First-principles data

[rev-vdW-DF2//r²SCAN+rVV10] Ru(0001) with its terrace covered by 6.0 Cl per nm², etch step *RuO + *Cl → RuOCl(g) (the Ru is an adatom, and takes Cl from the terrace), 1.01 nm² surface cell (remark: not checked against measurements; a structure isn't fully relaxed; its electronic state is in doubt; other bonds change too; the open-shell product is less sure): reaction energy (to the separated products) = 4.38 eV, desorption energy of the gaseous product (from its lowest adsorbed form found) = 5.17 eV
[r²SCAN+rVV10] amorphous sp²-bonded BN, one HF molecule, at one cell's lowest site, centred 2.47 Å from the nearest atom of the undisturbed glass, closest contact H to N 1.52 Å (remark: not checked against measurements; the glass is a bond-switching model; for the intact gas, which may also react with the glass): solution energy (from the free gas, negative if bound) = -0.66 eV, zero-point correction to the solution energy = 0.06 eV
[r²SCAN+rVV10] hexagonal wurtzite GaN, (0001)-oriented film, +3% biaxial strain: density = 5.881 g/cm³, effective polar phonon frequency (perpendicular to c) = 511 cm-1, effective polar phonon frequency (along c) = 511 cm-1
[r²SCAN with HSE06 band edges] Al7InN8 (Cm, #8), As_N center, alloy with ordered site occupancy, 2a crystallographic site with 4 adjacent aluminum atoms, 1.94 Å away on average, μ_i set to the energy per atom of each pure element (remark: not checked against measurements): formation energy with Fermi level in mid gap = 4.04 eV, most stable charge with Fermi level in mid gap = 0.00 e